| crystal | space group | system | theory | remark | result |
|---|---|---|---|---|---|
| fluorinated α-Al₂O₃(0001) with 15.3 F/nm² | - | ligand transfer F* + AlCl(CH3)2 → Cl* + AlF(CH3)2, which hands Cl to a top Al atom (originally bonded to 3 O and 3 F), 1.37 nm² cell | ωB97M-V//r2SCAN+rVV10 | r2SCAN+rVV10 missed its lab check on barriers; a surface atom is also pulled from its site | intrinsic barrier from the adsorbed state 1.37 eV; apparent activation barrier relative to the separated reactants 0.94 eV; ETS − E_products(ads) 0.32 eV |
| otherwise H-covered Si(001)-2×1 | - | reaction H2S(g) → SH* + H* (dissociative adsorption) at the two atoms of one dimer (bare Si and bare Si), 2.36 nm² cell | r2SCAN+rVV10 | - | ZPE correction to the activation barrier, relative to the adsorbed state -0.05 eV; ΔZPE of the transition state relative to the separated reactants 0.03 eV; zero-point correction to E_ads before reaction 0.08 eV; ZPE correction to the reaction energy, separated reactants → product 0.07 eV |
| the gas-phase dissociative ionization e⁻ + ZnMe(NC4H8) → Zn(NC4H8)⁺ + CH3 + 2 e⁻ | - | ligand: pyrrolidino | r2SCAN-D4//ωB97X-D3(BJ) | not checked against measurements | thermochemical threshold Eth(0 K) 9.89 eV |
| C–F bond cleavage in chemisorbed CF, leaving C and F adatoms on Ru(0001) | - | - | rev-vdW-DF2 | - | length of the breaking C-F bond in the transition state 1.80 Å; magnitude of the imaginary frequency at the transition state in the rigid-slab approximation 252 1/cm; Q_ads^TS (Bader, net) -0.89 e; zero-point energy correction to the forward activation energy -0.05 eV |
| the gas-phase dissociation NiCpH → NiH + Cp | - | - | CCSD(T)//ωB97X-D3(BJ) | not checked against measurements | BDE(0 K) 3.15 eV |
| amorphous-phase InGaZnO₄ | - | In atom (neighbours O at 2.09, 2.11, 2.11, 2.20 and 2.39 Å; nearest metal Zn at 3.28 Å; 2.47 Å from the defect) at an O vacancy holding one H (charge 0; as H on metal; the missing O was bonded to 3 In and 1 Ga; nearest metals Ga at 1.7 Å, In at 2.0 Å, In at 2.3 Å, In at 2.5 Å and Ga at 3.4 Å) | HSE06 on r2SCAN geometries | not checked against measurements; a learned potential made the glass; this method's Ga and In couplings were 30 to 70% too small in two measured radicals; the isotropic part lacks core polarization; this form is never the stable one in HSE06 | Fermi contact term for ¹¹⁵In 179 MHz; ¹¹⁵In A-tensor principal value (smallest by absolute value) 176 MHz; A_mid(¹¹⁵In) (hyperfine principal value of intermediate magnitude) 176 MHz; strongest principal hyperfine coupling to the indium-115 nucleus 184 MHz |
| unimolecular decomposition of the isolated Ru(CO)₄(NH₃) cation to Ru(CO)₄ + NH₃⁺ | - | - | ωB97M-V//ωB97X-D3(BJ) | not checked against measurements | energy change on dissociation at 0 K 4.36 eV |
| wurtzite AlN doped with 33.3% Sc on the cation sites, with the dopants aligned in continuous columns along the c axis | - | stress-free, Al32Sc16N48 cell | r2SCAN+rVV10 | - | average effective coordination number of Al 4.0; mean Al bond length 1.904 Å; average effective coordination number of Sc 4.0; mean Sc bond length 2.077 Å; average effective coordination number of N 3.8; mean N bond length 1.944 Å |
| gas-phase reaction Ir(dmap)3 → Ir(dmap)2 + dmap | - | dmap: 1-dimethylamino-2-propoxo | r2SCAN-D4//PBE0-D3(BJ) | not checked against measurements; the functionals disagree widely | bond dissociation energy at 298 K (as an enthalpy) 188.4 kJ mol⁻¹ |
| baddeleyite-type HfO₂ | - | point defect Cr_Hf, in its lowest form at each charge | r2SCAN | the supercell may bias an open shell's anisotropy; not checked against measurements | P_min (q = -2, EF at VBM), lowest principal value of the elastic dipole tensor Pij (P > 0 for expansion) 0.4 eV; intermediate principal value of the elastic dipole tensor (positive = expansive) for charge state -2, Fermi level at the VBM 4.6 eV; elastic dipole tensor, max. principal value (q = -2, EF at VBM, > 0 for expansion) 10.7 eV |
| gaseous GaMe(nPr)⁻ | - | singlet, anion of: methyl(propyl)gallium | ωB97X-D3(BJ) | - | zero-point energy 3.423 eV |
| an isolated pair of neutral Be and Zr atoms | - | lowest electronic state found, classical scattering by the repulsive part of the potential, by centre-of-mass energy | scalar-relativistic LDA | not checked against measurements | σm at 100 eV 2.22 Å²; σm at 300 eV 1.20 Å²; σm at 1000 eV 0.524 Å²; σm at 3000 eV 0.208 Å² |
| wurtzite OZn | - | N_O–Znᵢ, charge +2, spin 1/2, about C1 symmetry, nucleus: N with 5 Zn at 1.97 to 2.20 Å, part of the defect and with the most spin | r2SCAN on HSE06 geometries | in a test radical the isotropic part was over 25% off the all-electron value | isotropic hyperfine parameter A_iso of ¹⁴N 42.1 MHz; ¹⁴N anisotropic hyperfine constant b (A∥ = a + 2b) 28.5 MHz |
| gaseous butylamine (BuNH2) | - | C atom (bonded to 3 H and C), isolated molecule | PBEsol ΔSCF on r2SCAN+rVV10 geometries | - | C 1s binding energy (referenced to the vacuum level, calibrated to one measured line) 290.58 eV; XPS chemical shift of C 1s vs. C bonded to 4 H in CH₄(g) -0.26 eV |
| clean Cu₂O(111) surface | - | ordered monolayer of the phosphonic acid C7H9O3P (R-PO(OH)2 → RPO3H* + H*, R = benzyl, H* on a surface anion), 3.23 molecules per nm², 1 per cell | rev-vdW-DF2 | not checked against measurements; a non-stoichiometric surface may be more stable; includes a rearrangement of the surface | per-molecule reaction energy ΔEr (from the uncoated surface and gaseous reactant, ΔEr < 0 favorable) -2.57 eV; areal reaction energy ΔE/A (uncoated surface and gas as reference, ΔE < 0 favorable) -8.3 eV/nm² |
| amorphous In-Ga-Zn-O (In:Ga:Zn = 2:1:1) | - | In atom (bonded to 5 O; 3.89 Å from the defect) at interstitial H (charge -1; as H on metal; nearest metals Ga at 1.8 Å, In at 2.1 Å, Zn at 2.6 Å, Zn at 2.7 Å and In at 3.0 Å) | r2SCAN | not checked against measurements; a learned potential made the glass; usually not the lowest form at this charge; without the cell's charged background, about 0.2 eV higher per unit of positive charge; with the core hole its sign may differ | initial-state indium 1s core-electron binding energy minus its mean value in the film without defects 0.13 eV; In 1s binding energy shift in the initial-state approximation, relative to the same atom without the defect 0.00 eV |
| Al at the coincidence interface of Ru(0001) with Al-terminated α-Al2O3(0001) | - | most stable site, one solute atom per 0.76 nm², matched at 3:1 surface cells, rotated by 30°, Al2O3 strained by -1.6% and -1.6% | r2SCAN | an idealized interface, with no sites tried inside the Al2O3 | smallest Al-O spacing around the Al solute 2.05 Å; nearest Al neighbour distance from the Al solute 2.60 Å; smallest Al-Ru spacing around the Al solute 2.63 Å; Voronoi volume VV of solute Al 13.4 Å3 |
| P at the Σ9 symmetric tilt GB in bcc Mo with boundary plane (114) and tilt axis [11̄0] | - | 1.19 solute atoms per nm² | RPBE | the same calculation in r2SCAN missed its lab check | solute segregation energy from its most stable site in bulk Mo to the most favourable segregation site (negative for exothermic segregation) -1.92 eV |
| hydroxylated α-cristobalite SiO₂(101) (single silanols, 4.9 OH/nm²) | - | band of the bend of OH bonded to Si (mixed with the Si-O stretch of OH bonded to Si; 3 modes per cell) at the reacting site after the step O-H* + HfBr4 → O-HfBr3* + HBr, 1.6 nm² cell | r2SCAN+rVV10 | not checked against measurements; the product may have lower forms; less sure, as it couples to atoms that were held | IIR per cell (E ⊥ surface) 110 km/mol |
| the gas-phase reaction Hf(NiPr2)4 → Hf(NHiPr)(NiPr2)3 + propene | - | - | r2SCAN-D4//PBE0-D3(BJ) | not checked against measurements | HTS − H_reactants at 298 K, single step 263.1 kJ mol⁻¹ |
| Al₃N₄Y | Cm | point defect Mo_Al, an ordered alloy, on the 2a site with 4 N neighbours at a mean 1.95 Å | r2SCAN | this charge state isn't settled | molybdenum Bader net charge at a total defect charge of 0 1.39 e; molybdenum Bader net charge at a total defect charge of -1 1.07 e |
| bare bixbyite-type In₂O₃(111) | - | reaction InCl3* + NMe3(g) → InCl3(NMe3)* at a top In atom (originally bonded to 5 O), 1.78 nm² cell | RPBE//r2SCAN+rVV10 | not checked against measurements; a state may be metastable; the last uptake includes an O atom's return to its site | ΔE_rxn for the ligand-uptake step -0.95 eV |
| gas-phase ion-pair dissociation e⁻ + CH₃OO → OCH₃⁺ (rearranged) + O⁻ + e⁻ | - | parent molecule: methylperoxyl radical | CCSD(T)//ωB97X-D3(BJ) | not checked against measurements | thermochemical threshold Eth(0 K) 8.28 eV |
| (101̄0) face of AlN whose topmost Al atoms each carry one NH₂ and whose topmost N atoms each carry one H | - | band of the symmetric N-H stretch of weakly hydrogen-bonded NH2 bonded to Al and Hf (one mode per cell) at the reacting site after the step N-H* + Hf(NMe2)4 → N-Hf(NMe2)3* + HNMe2, 0.9 nm² cell | r2SCAN+rVV10 | noisy force constants; the product may have lower forms | Cartesian force constant of the bonded pair projected onto the bond axis 38.1 eV/Å² |